First-principles data

crystal & space group & theory & remark & net spin moment [μ_B/atom] \\
\hline
orthorhombic MoO2Cl2·H2O & No. 31 & r2SCAN+rVV10 & - & 0.00 \\
NO3Cl & P21 & r2SCAN+D4 & - & 0.00 \\
ScCr2O3Cl3 & P21/m & r2SCAN+rVV10 & the magnetic order is undecided & 0.67 \\
tetragonal Ba122 (BaFe2As2) & No. 139 & DFT-r2SCAN & - & 0.00 \\
orthorhombic Y4Ge2BrCl3 & No. 25 & HSEsol & - & 0.00 \\
Mn2ReN3 & P63/mmc & DFT-PBE & - & 0.00 \\
trigonal CoAgNI3 & No. 162 & r2SCAN+U+rVV10 & - & 0.00 \\
LuZnSi & P63/mmc & DFT-r2SCAN & - & 0.00 \\
monoclinic Ir2BiSbS2 & No. 4 & r2SCAN+rVV10 & - & 0.00 \\
orthorhombic Pt7NiHo2 & No. 25 & DFT-r2SCAN & 4f moments left out & 0.16 \\
Mn2PN3 & Cc & r2SCAN+rVV10 & - & 0.00 \\
rhombohedral HfCdTeO6 & No. 146 & r2SCAN+D3 & - & 0.00 \\
orthorhombic CrCo2I6 & No. 58 & r2SCAN+U+rVV10 & - & 0.00 \\
Cs3Sr2H7 & I4/mmm & HSEsol & - & 0.00 \\
hexagonal Re4Hf9Si & No. 194 & DFT-r2SCAN & - & 0.00 \\
Y2NiGe3 & P6/mmm & DFT-r2SCAN & - & 0.00 \\